DFT results

vdW-DF-cx predicts that MoS$_2$Se$_2$Ta in #156 (remark: doubtful) has an average DOS within approximately ±0.4 eV of the Fermi level of 0.355 states/eV per atom.